Computed values

Formula	System	Theory	Remark	Nearest-neighbor W-Si distance (charge state -2) [Å]
beta-MoSi2	W interstitial	DD-RSH-CAM	the guest may have taken a host atom's site; this charge state isn't settled	2.44